Compound & Functional & Result \\
\hline
(10$\bar{1}$2) grain boundary in Ru with interstitial C at site 1 & r2SCAN meta-GGA & segregation energy normalized by the number of defects -0.274 eV; grain boundary energy (GBE) 0.747 J m⁻²; excess volume per unit grain boundary area 0.449 Å; specific resistance AR 0.7226 fΩ m² \\
+10.8%-strained aluminum (111) surface with adsorbed O atoms & the mean of r2SCAN and BEEF-vdW & adsorption energy of oxygen at a coverage of 1/4 ML -4.41 eV; adsorption energy E$_{ads}$ of the O added between 1/4 and 1/2 ML -4.87 eV; energy to exchange the top two layers with adsorbed oxygen 0.00 eV/atom \\
Σ3(111) boundary in rhodium containing an interstitial boron impurity at site 1 & PET-MAD (a learned potential) & segregation energy normalized by the number of defects -0.132 eV; excess volume per unit grain boundary area 0.903 Å \\
(20$\bar{2}$3) GB in Ru (configuration 2) with three O interstitials at sites 1, 2 and 3 & PET-MAD (a learned potential) & segregation energy normalized by the number of defects -1.90 eV; grain boundary energy (GBE) -1.39 J m⁻²; excess volume per unit grain boundary area 0.995 Å \\
Σ11(113) CSL boundary in Co decorated with B in interstice 1 and H in interstice 2 & LDA (SIESTA, relaxed, single-ζ) & specific resistance AR 0.5537 fΩ m² \\
O$_2$ on Rh(111) with 1/4 ML O* & the mean of r2SCAN and BEEF-vdW & dissociation barrier of O$_2$ 0.00 eV; energy of dissociative adsorption of O$_2$ -2.80 eV; Φ before O$_2$ adsorption 5.85 eV \\
S-doped Mo Σ7(123) grain boundary (dopant on the large-volume substitutional site, vacancy on the small-volume site) & LDA (SIESTA, on a learned potential's structure, single-ζ) & specific resistance AR 0.9137 fΩ m² \\
P migration along the Si⁰-Si¹⁺-O path at the Si(001)/SiO$_2$ interface (model A, entry 27: Si-Si bond length 2.35 Å, Si-O-Si bond angle 141°) in the +1 charge state & PET-MAD (a learned potential) & formation energy (references: atom in bulk crystalline Si, host with the same charge) 3.15 eV; migration barrier 0.709 eV \\
amorphous Ti$_{0.50}$Si$_{0.50}$ contact on Si (wide sample 2) with S in place of the Si atom at site 1 in the film (adjacent to 2 Ti and 4 Si) & HSE06+SOC & bulk-to-site segregation energy -2.27 eV; electron barrier height shift 0.0274 eV \\
Σ11(332) molybdenum grain boundary with oxygen segregated to interstices 1 and 2 & PET-MAD (a learned potential) & segregation energy normalized by the number of defects -2.60 eV; excess volume per unit grain boundary area 0.510 Å \\
As-for-Ge substitution on the amorphous side of the Ti$_{0.50}$(Si,Ge)0.50/Si$_{0.5}$Ge$_{0.5}$ junction (sample 11, site 5, local environment: 2 Ti, 2 Ge, 2 Si) & PET-MAD (a learned potential, unrelaxed) & bulk-to-site segregation energy -0.487 eV \\
Se_Si at the a-Ti$_{0.50}$(Si,Ge)0.50/Si$_{0.5}$Ge$_{0.5}$ interface (wide sample 1, layer 3, site 1, nearest neighbors: 2 Ge, 2 Si) & r2SCAN (VASP, relaxed) & bulk-to-site segregation energy -0.855 eV; electron barrier height shift -0.475 eV; V$_{doped}$ − V$_{undoped}$ 5.80 Å³ \\
S substituting for Ge in plane 4 (site 4, 3 Ge and 1 Si neighbors) at the a-Ti$_{0.50}$(Si,Ge)0.50/Si$_{0.5}$Ge$_{0.5}$ interface, sample 2 & r2SCAN (VASP, relaxed) & bulk-to-site segregation energy -0.464 eV; electron barrier height shift -0.352 eV; V$_{doped}$ − V$_{undoped}$ 3.17 Å³ \\
P_Si at the a-Ti$_{0.50}$(Si,Ge)0.50/Si$_{0.5}$Ge$_{0.5}$ interface (wide sample 3, layer 5, site 3, nearest neighbors: 1 Ge, 3 Si) & a tunnelling model on HSE06+SOC & decimal logarithm of the specific contact resistivity in ohm cm² -9.26 \\
-2%-strained iridium (111) surface with adsorbed O atoms & BEEF-vdW (VASP, free layers: 2, layers: 6) & adsorption energy of oxygen at a coverage of 1/4 ML -1.43 eV; adsorption energy E$_{ads}$ of the O added between 1/4 and 1/2 ML -1.11 eV; differential O adsorption energy from 1/2 to 1 ML 0.0101 eV; work function at 1/4 ML relative to the clean surface 0.38 eV; frequency of the oxygen vibration normal to the surface at 1/4 ML coverage 493 cm^-1 \\
Tl hopping along O-Si⁴⁺-O at a Si(001)/SiO2 interface, model A (around 20: Si-O-Si 144° and 132°) & PET-MAD (a learned potential) & energy after the jump minus energy before -6.19 eV; migration barrier 2.12 eV \\
C migrating along the Si⁰–Si³⁺–O path at the Si(110)/SiO$_2$ interface (model A, entry 8, Si–Si distance 2.34 Å, Si–O–Si angle 134°) under -5.0% strain & r2SCAN (VASP, relaxed, arrangements: 3) & formation energy referenced to the atom in crystalline Si 0.388 eV; energy after the jump minus energy before 3.73 eV \\
a Σ17(410) grain boundary in Cu & PET-MAD (a learned potential) & grain boundary energy (GBE) 0.957 J m⁻²; excess volume per unit grain boundary area 0.257 Å \\
the insertion of B(OH) into H3Si-SiH3 & CCSD(T) at the basis limit & insertion TS energy relative to isolated reactants 74.84 kJ/mol; energy of reaction -168.29 kJ/mol; S–T gap of the attacking species 299.75 kJ/mol \\
reaction in which CHI inserts into the bond between H$_3$C and SiH$_2$SiH$_3$ & CCSD(T) at the basis limit & insertion TS energy relative to isolated reactants 22.87 kJ/mol; energy of reaction -366.49 kJ/mol; S–T gap of the attacking species 21.16 kJ/mol \\
S hopping along Si¹⁺-Si³⁺-O at a Si(001)/SiO2 interface, model A (entry 48: Si-Si 2.38 Å, Si-O-Si 147°) & PET-MAD (a learned potential) & energy after the jump minus energy before 3.57 eV; migration barrier 4.25 eV \\
S for Ge in plane 1 (site 1, with 1 Ti and 4 Ge as neighbours) at a contact of amorphous Ti0.50Ge0.50 on Ge, sample 1 & a tunnelling model on r2SCAN (VASP, relaxed) & decimal logarithm of the specific contact resistivity in ohm cm² -9.42 \\
oxygen adsorbed on a single atomic layer of scandium on zirconium (0001) & r2SCAN (VASP, free layers: 2, k points: 12, layers: 4) & adsorption energy of oxygen at a coverage of 1/4 ML -6.40 eV; adsorption energy E$_{ads}$ of the O added between 1/4 and 1/2 ML -6.41 eV; differential O adsorption energy from 1/2 to 1 ML -6.59 eV; work function at 1/4 ML relative to the clean surface -0.28 eV; frequency of the oxygen vibration normal to the surface at 1/4 ML coverage 294 cm^-1 \\
lead hopping along O-Si⁴⁺-O at the -0.1%-strained Si(110)/SiO$_2$ interface (model A, around site 20, Si-O-Si bond angles of 139° and 135°) & PET-MAD (a learned potential) & formation energy referenced to the atom in crystalline Si 5.06 eV; migration barrier 0.48 eV \\